DFT results

KLiVF6 [F-43m] / GGA-PBEsol / net magnetic moment μ: 0.1 μB per atom
tetragonal IrHfCaSrO6 [I-4] / PW91 / net magnetic moment μ: 0.1 μB per atom
MnV2O6 [C2/m], at 8 GPa / GGA-PBE / net magnetic moment μ: 0.6 μB per atom
hexagonal Fe3GeS4O [P-6m2], ε_biax = +2.4% in the (0001) plane / HSE06 hybrid DFT / net magnetic moment μ: 1.3 μB per atom